First-principles data

Q: What does HSE06-D3(BJ)//r2SCAN+rVV10 give for the reaction O-H* + HfCl4 → O-HfCl3* + HCl at a full inhibitor layer of butanethiol (bound by BuSH + OH* → C4H9S* + H2O; 3.8 per nm²) on hydroxylated monoclinic HfO2(-111) surface with 2.3 terminal and 2.3 bridging OH groups per nm² (1.31 nm² supercell) (remark: not checked against measurements; other bonds change too)?
A: The reaction energy from the separated reactants to the separated products is -0.37 eV.

Q: What does optB88-vdW//r2SCAN+rVV10 give for the reaction MoOCl4 → MoOCl4* (with its Mo=O added across a bond of the surface's Si, which opens) on F-terminated amorphous SiO2 (4.1 F nm⁻²) (1.45 nm² supercell) (remark: not checked against measurements; one patch of a glass that a learned potential made; the slab has a lower form)?
A: The reaction energy from the separated reactants to the adsorbed products is -0.17 eV.

Task: estimate the transition-state theory on rev-vdW-DF2//r2SCAN+rVV10 result for HfCl4 adsorbed on a full inhibitor layer of octylphosphonic acid (bound by OctPO3H2 → PC8H18O3* + ½ H2; 5.4 per nm²), less one molecule per cell, on bare W(110) (1.48 nm² cell, gas at 10 Pa) (remark: not checked against measurements; the reference layer relaxed to a lower form; with estimated vibrations).
Answer: log10(equilibrium coverage) of the molecularly adsorbed species at 250 °C, as a fraction of sites and with reactions neglected -10.1

Q: What does transition-state theory on rev-vdW-DF2//r2SCAN+rVV10 give for the reaction [C4H9Si]H* + HfCl4 → [C4H9Si]HfCl3* + HCl at a full inhibitor layer of butylsilane (bound by SiH3(nBu) → SiC4H10* + H2; 6.3 per nm²), less one molecule per cell, on bare Ru(0001) (1.57 nm² cell, gas at 10 Pa) (remark: not checked against measurements; from a constrained structure, not a true saddle; the reference layer relaxed to a lower form; the top may be a constrained point on the way into the layer; with estimated vibrations)?
A: The log10 of the first-order rate constant for reaction of the adsorbed species, in s⁻¹, at 250 °C is -16.1.

Task: estimate the transition-state theory on rev-vdW-DF2//r2SCAN+rVV10 result for RuO4 adsorbed on a full inhibitor layer of methanesulfonic acid (bound by MeSO3H → CH3SO3* + ½ H2; 5.6 per nm²), less one molecule per cell, on clean TiN(100) surface (1.78 nm² supercell) (remark: not checked against measurements; with estimated vibrations).
Answer: Arrhenius activation energy for molecular desorption (250 °C) 3.57 eV, log10(k_des/s⁻¹) for molecular desorption at 150 °C -25.8, log10(k_des/s⁻¹) for molecular desorption at 250 °C -17.6 and log10(k_des/s⁻¹) for molecular desorption at 350 °C -12.1